Simulation summary

| formula | case | theory | remark | result |
|---|---|---|---|---|
| H-terminated Si(100)-(2×1) (one H per dimer atom) | band of the twist of CH2 bonded to C and N (one mode per cell) at the reacting site after the step Si-H* + Hf(NEtMe)4 → Si-NEtMe* + HfH(NEtMe)3, supercell cross-section 1.2 nm² | rev-vdW-DF2 | the product may have lower forms | band position (harmonic approximation) 1295 cm^-1 |
| a-SiO2 surface at a coverage of 4.1 OH/nm² | band of the rock of CH3 bonded to N (mixed with the rock of CH3 bonded to C; the lower in wavenumber of 2 such; 4 modes per cell) at the reacting site before the step O-H* + O-Hf(NEtMe)3* → (O)2Hf(NEtMe)2* + HNEtMe (earlier: Hf(NEtMe)4 binds at O-H and loses NEtMe as HNEtMe), supercell cross-section 1.5 nm² | GGA-PBEsol | such values missed their lab check in r2SCAN+rVV10; one small patch, and a learned potential made the glass | harmonic band position averaged over modes with intensities as weights 1075 cm^-1 |